Calculated properties

Within RPBE//rev-vdW-DF2, SiH₃ on Si-terminated tetragonal WSi₂(112) with 7.2 preadsorbed Si atoms/nm² (in-plane cell area 1.24 nm²) (remark: the same calculation in rev-vdW-DF2 missed its lab check on clean surfaces; the surface itself rearranges; an adsorbed state may be short-lived) is found to have a shift in adsorption energy vs. the clean surface (positive if weaker) of 0.23 eV.
Within transition-state theory on r2SCAN+rVV10, the reaction O-SiH2(NHtBu)* + H2O → O-SiH2(OH)* + tBuNH2 (co-reactant's ligand exchange; following O-H* + SiH2(NHtBu)2 → O-SiH2(NHtBu)* + tBuNH2; the grafted Si is bonded to one O of the surface) on hydroxylated α-Al2O3(0001), with 15.3 bridging OH per nm² (1.37 nm² cell) (remark: this method missed its lab check on barriers) is found to have a log10 of the rate constant (s⁻¹) for reaction from the adsorbed state at 300 °C of 2.8 and a log10 of the rate constant (s⁻¹) for reaction from the adsorbed state at 400 °C of 4.1.
Within r2SCAN meta-GGA, an O vacancy with added SH near the interface of amorphous Al2O3 on amorphous InGaZnO4 (0.2 Å into the amorphous InGaZnO4 from interface 1) (remark: one site in one model; shallow levels aren't counted; the passivant doesn't stay bonded at the defect; a more oxidized form may be more stable) is found to have an energetically favored charge state with the Fermi level at the top of the valence band of amorphous InGaZnO₄ of 5 e.
A complex of a Ga-on-As antisite defect and a S-on-As substitution in GaAs (charge 0, spin 1/2, about C1 symmetry, nucleus: As with 4 Ga at 2.45 to 2.49 Å, 3.94 Å from the atom with the most spin) was studied in HSE06 hybrid DFT (remark: sensitive to the k-mesh; the isotropic part lacks core polarization; in a test radical the isotropic part was over 25% off the all-electron value), where its ⁷⁵As isotropic hfcc equals 61.4 MHz and its axial component T of the As-75 hyperfine tensor (A∥ = a_iso + 2T) equals 23.4 MHz.
Mg on Zn's site next to a vacancy of In in InGaZnO4 in P2/m (with its cations ordered, on the In site with 6 O neighbours at a mean 2.19 Å, net spin 1 μB at charge 0 and 2 μB at charge -1, in a metastable form at charge 0) was studied in HSE06 hybrid DFT (remark: the same atoms are lower as another defect; may be a broken-symmetry spin state; the pair isn't bound at some charges; depends on the cell's size; such values missed their lab check), where its effective phonon energy at charge 0, 0/-1 configuration coordinate equals 21 meV, its relaxation energy in charge state -1, from the equilibrium geometry of charge state 0 equals 0.71 eV, its Huang–Rhys factor S for relaxation in charge state -1 from the geometry of charge state 0 equals 21, its effective phonon energy at charge -1, 0/-1 configuration coordinate equals 27 meV and its spectral width of the emission at T = 0 K (e⁻ capture, initial q = 0) equals 0.42 eV.
Within optB88-vdW//rev-vdW-DF2, the reaction Ir(acac)* + H* → Ir* + Hacac* on Ir(100) (Hacac: acetylacetone (enol), acac: acetylacetonate) (remark: this method puts whole depositions too far uphill) is found to have a reaction energy at infinite separation of the adsorbed species of 0.20 eV.
A complex of an Y-on-Hf substitution and an Y-on-Zr substitution in HfZrO₄ in Pc, monoclinic (polar orthorhombic phase, Hf and Zr in alternate (001) planes, charge -1, spin 1/2, about C1 symmetry, nucleus: O with 2 Hf at 2.05 to 2.28 Å and 1 Zr at 2.18 Å, 2.36 Å from the atom with the most spin) was studied in HSE06 hybrid DFT (remark: this charge is never the stable one), where its ¹⁷O isotropic hyperfine coupling constant equals -38.1 MHz, its uniaxial hyperfine constant b of the oxygen-17 nucleus (A∥ = a + 2b) equals -42.9 MHz, its eQV_zz/h at the ¹⁷O nucleus equals -4.20 MHz, its ηQ equals 0.45, its net spin within the atom's Voronoi cell equals 0.260 electrons and its Ns↑ − Ns↓ in the atom's PAW sphere equals 0.007 electrons.
Within r2SCAN ΔSCF on r2SCAN+rVV10 geometries, a Zn atom (bonded to 2 C, and to Hf of the surface) of intact adsorbed ZnEt2 on amorphous HfO2 with 6.7 F per nm² (coverage 0.84 per nm²) (remark: its lab check passed, but had no case like this; one small patch, and a learned potential made the glass; the surface is metastable, as it has a lower form; its calibration, in a metal, may not carry over; a bond of the surface opens) is found to have a BE(Zn 2p3/2) relative to E_vac of the surface prior to adsorption (single-line experimental calibration) of 1027.70 eV.
The Mo impurity on the (110) surface of W in Im3̄m, cubic (surface: vicinal (5 4 1̄) (no reconstruction), step-edge direction: [11̄1], terrace width: 11.6 Å, coverage: 1 Mo per 8.2 Å of step) was studied in DFT (PBEsol) (remark: the same calculation in r2SCAN+rVV10 missed its lab check), where its E_terrace − E_step (total energies at the most stable site of each kind, positive if the step is preferred) equals 0.15 eV, its change in step energy per unit length on moving Mo from the terrace to the step equals -18 meV/Å, its base-10 logarithm of the occupation of the most favourable step site relative to the most favourable terrace site (dilute Boltzmann approximation, 25 °C) equals 2.5, its base-10 logarithm of the occupation of the most favourable step site relative to the most favourable terrace site (dilute Boltzmann approximation, 200 °C) equals 1.6 and its base-10 logarithm of the occupation of the most favourable step site relative to the most favourable terrace site (dilute Boltzmann approximation, 400 °C) equals 1.1.
aqueous-phase rupture of the Si–Ge linkage in SiH(GeH₃)(OH)-GeH₃, a cluster mimicking SiGe, by HF₂⁻ in the presence of NH₄⁺ (with 3 extra water molecules treated explicitly, 1 mol L⁻¹ preassembled etchant, via an associative pathway) was studied in LC-ωPBE-D3(BJ)/SMD//B3LYP-D4 (remark: this method missed its lab check), where its G(reactant complex) − G(separated reactants) at 25 °C equals 20.1 kJ/mol, its relative Gibbs energy of TS1 (Si-F formation, 25 °C, separated reactants taken as zero) equals 60.2 kJ/mol, its free energy of intermediate 1 (adduct) at 25 °C with respect to the separated reactants equals 43.1 kJ/mol, its ΔG_TS2 relative to the free reactants (Si-Ge breaking, T = 25 °C) equals 74.0 kJ/mol, its relative Gibbs energy ΔG of INT2 (bond cleaved, incoming group bound to the central atom, 25 °C, separated reactants as zero) equals 62.2 kJ/mol and its G_rel of the 3rd TS (3 H transfers, T = 25 °C, separated reactants as reference) equals 60.8 kJ/mol.
the reaction Ni(CH2CHCH2)Cp(g) + 1/3 HCHO(g) → Ni(s) + 5/3 CpH(g) + 1/3 H2O(g) was studied in rev-vdW-DF2 (remark: this method missed its lab check, putting depositions too far uphill), where its electronic reaction energy ΔEr equals -0.59 eV, its free energy of reaction, ΔGr, at 200 °C and a partial pressure of 1 bar for each gas equals -1.03 eV, its free energy of reaction, ΔGr, at 300 °C and a partial pressure of 1 bar for each gas equals -1.11 eV and its free energy of reaction, ΔGr, at 400 °C and a partial pressure of 1 bar for each gas equals -1.20 eV.
Within HSE06 + one-dimensional multiphonon theory, Zr on Ga's site next to a vacancy of Ga in beta-Ga2O3 in C2/m (on the Ga site with 4 O neighbours at a mean 1.84 Å and the Ga site with 4 O neighbours at a mean 1.84 Å, net spin 1 μB at charge -1 and 0 μB at charge -2, in a metastable form at charge -1) (remark: it has rearranged away from the named sites; one charge is never the lowest (negative U); the carrier changes its orbital on the way; the host also self-traps holes; from an extrapolated curve; near or past the s-wave limit, so it only shows fast capture; such values missed their lab check badly, and real capture can be far faster) is found to have a direct MPE hole capture cross section at 300 K (initial charge -2) of 7.8e-14 cm², a direct MPE hole capture cross section at 150 K (initial charge -2) of 1.4e-13 cm², a direct MPE hole capture cross section at 450 K (initial charge -2) of 5.4e-14 cm², a nonradiative hole capture coefficient at 300 K, direct multiphonon emission, for a centre initially in charge state -2 of 4.7e-07 cm³/s and an activation energy of the hole capture cross section near 300 K for charge state -2 of -0.02 eV.
The band of the antisymmetric C-H stretch of CH3 bonded to O (6 modes per cell) at the reacting site before the step O-Hf(OMe)3* → O-HfH(OMe)2* + H2C=O (earlier: Hf(OMe)4 monomer binds at O-H and loses OMe as MeOH) on hydroxylated α-cristobalite SiO₂(101) (single silanols, 4.9 OH/nm²) (in-plane cell area of 1.6 nm²) was studied in r2SCAN+rVV10 (remark: such values missed their lab check in r2SCAN+rVV10), where its intensity-weighted band center in the harmonic approximation equals 3063 1/cm, its anharmonic wavenumber ν̃_anh (Morse approximation) equals 2931 1/cm and its harmonic wavenumber after deuteration (H → D) equals 2272 1/cm.
Within HSE06 at r2SCAN's lattice, a complex of a C-on-B substitution and the H interstitial in c-BN (charge -2, C1 but nearly Cs symmetry, local vibrational mode: the 2nd highest of 3, a bend or wag of H across its bond to C) is found to have a harmonic frequency of 1634 1/cm.
An F atom (in C5HF6O2; bonded to C, and to Ga of the surface) of reacted hexafluoroacetylacetone (enol) (split into C5HF6O2 (on Ga and N) and H (on N)) on GaN(101̄0) (clean surface) (at a coverage of 1.01/nm²) was studied in r2SCAN+rVV10 (remark: other products may be lower), where its d(F–C) equals 1.47 angstrom, its F(adsorbate)-Ga(surface) bond distance equals 2.13 angstrom and its height above the topmost non-hydrogen atom of the adsorbate-free surface equals 1.9 angstrom.
B on Al's site next to a vacancy of N in wurtzite AlN in P63mc (net spin 1 μB at charge -2 and 0 μB at charge -3, in a metastable form at charge -2) was studied in r2SCAN + one-dimensional multiphonon theory with HSE06 coupling (remark: it has rearranged away from the named sites; one charge is never the lowest (negative U); the same atoms are lower as another defect; such values missed their lab check badly, and real capture can be far faster), where its electron capture cross-section σn at 300 K via direct multiphonon emission, defect charge q = -2 before capture equals 2.1e-20 cm².
Within r2SCAN meta-GGA, B_i in amorphous Ni₆₀Nb₄₀ (atom relaxed after insertion at the largest voids, unweighted mean over sites) (remark: this method missed its lab check; a learned potential made the glass; single hops understate the barrier to diffusion) is found to have a single-hop diffusion barrier, easiest hop of 1.03 eV.
the reaction H2* + Cl* → HCl* + H* on Si-terminated PtSi(011) (axes b < a < c) precovered with 6.3 Cl per nm² (in-plane cell area 1.58 nm²) was studied in RPBE//rev-vdW-DF2 (remark: the layer rearranges into a higher form than its reference, and a lower one may exist), where its transition-state energy relative to the separately adsorbed reactants equals 1.10 eV.
Within rev-vdW-DF2, an ordered monolayer of the phosphonic acid C10H6F17O3P (R-PO(OH)2 → RPO3H* + ½ H2, R = 1H,1H,2H,2H-perfluorodecyl) on bare RuAl(110) (3.19 molecules per nm², 2 per cell) (remark: this kind of calculation missed its lab check; r2SCAN+rVV10's magnetism here may be an artefact; such changes were mostly too negative) is found to have a work function change upon coating of -0.11 eV.
Within transition-state theory with Eckart tunneling on PW6B95-D3(BJ)//ωB97X-D3(BJ), the gas-phase protolysis MoH2(EtCp)2 + HI → MoH(EtCp)2I + H2 (remark: the same calculation in ωB97M-V missed its lab check on rates) is found to have a log10 k at 100 °C (high-pressure limit, k in cm³ molecule⁻¹ s⁻¹) of -21.8, a log10 k at 200 °C (high-pressure limit, k in cm³ molecule⁻¹ s⁻¹) of -20.1, a log10 k at 300 °C (high-pressure limit, k in cm³ molecule⁻¹ s⁻¹) of -18.9 and a log10 k at 400 °C (high-pressure limit, k in cm³ molecule⁻¹ s⁻¹) of -18.0.
a Ga vacancy near the interface of pseudomorphic Al0.25Ga0.75N on GaN(0001) (4.2 Å into the Al0.25Ga0.75N from interface 1, the Ga face, (0001), of GaN against Al0.25Ga0.75N, at a site bonded to 4 N) was studied in HSE06 hybrid DFT (remark: one site in one model; shallow levels aren't counted; the defect moves or rebonds away from this site), where its preferred charge state in the p-type limit (Fermi level at the GaN VBM) equals 4 e and its thermodynamically stable charge state at EF = E_CBM in GaN equals -3 e.
Within r2SCAN meta-GGA, N on O's site with added H near the interface of amorphous Al2O3 on amorphous InGa3Zn2O8 (2.5 Å into the amorphous InGa3Zn2O8 from interface 1) (remark: one site in one model; includes a wider rearrangement of the stack; not checked against measurements) is found to have a H binding energy at fixed charge state q = 0 (free-atom reference, positive = bound) of 4.62 eV and a binding energy of H relative to a free H atom (positive if bound), Fermi level at the CBM of amorphous InGa₃Zn₂O₈ of 3.69 eV.
An O atom (bonded to 1 In and 2 Ga; 3.29 Å from the defect) at interstitial H (charge -1; as a hydroxyl; nearest metals Ga at 2.3 Å, Ga at 2.4 Å, Ga at 2.6 Å, Ga at 3.0 Å and In at 3.3 Å) in amorphous In-Ga mixed oxide with a molar In-to-Ga ratio of 1:2 was studied in LAK on r2SCAN geometries (remark: such values missed their lab check; a learned potential made the glass; metals trap two of the electrons, and in HSE06 such forms are almost never as stable as charge +1), where its ¹⁷O quadrupole coupling constant (C_Q) equals 4.21 MHz.
A Fe-on-Zr substitution in monoclinic ZrO₂ (spin-polarized, total moment 4 μB at charge state 0 and 5 μB at charge state -1) was studied in HISS (remark: the spin is unsure; the host also self-traps holes; such values missed their lab check), where its vertical excitation energy from the VBM to the defect level, initial charge state 0 equals 2.25 eV.